PBEsol+DMFT predicts that Au substituting for Ru (site 4 of 4) in Ba2Ru7O18 (space group P-1, triclinic) (substituted fraction x = 1/7) has a largest persistent d-electron local moment in the paramagnet of 1.636 μB and a largest instantaneous d-shell magnetic moment of 2.234 μB.

HSE06+D3(BJ) predicts that Br substituting for Se in CdHg2S2Se (space group C2, monoclinic) (substituted fraction x = 1/4) (remark: doubtful: it includes the strain energy of another functional's geometry) has an energy of substitution of 0.7 eV.

HISS predicts that Zn substituting for Pt (next to 2 Pt, 4 Si, 4 Ti and 2 Zr) in ZrTiPt2Si2 (space group Pmc21) (1 in 8) has a DOS near E_F (about ±0.4 eV) of 0.280 states/eV per atom.

PBEsol predicts that a neutral Pt vacancy (site 2 of 4) in Sc2TiPt9 (space group P4/mmm) (24-atom cell, from the pure elements) has a formation energy E_f of 2.0 eV.

r2SCAN gives Bi substituting for Sb (4-fold site) in Y2Ni4GeSb3 (space group P-4m2) (1 in 12) an energy of substitution of 1.0 eV.

PBEsol predicts that a (010) film of Co2Ni3As2 (slab thickness of about 11 Å, surface indexed in the ordered cell) has a workfunction of 4.4 eV.

r2SCAN predicts that neutral interstitial Hg in Hg2Zn5Se2Te5 (space group P1, triclinic) (28 atoms per supercell, pure elements as reference) has a formation energy E_f of 1.9 eV.

PBEsol predicts that Ni substituting for As in Cu3AsS4 (space group I-42m) (1 in 5) has an energy of substitution of -0.3 eV.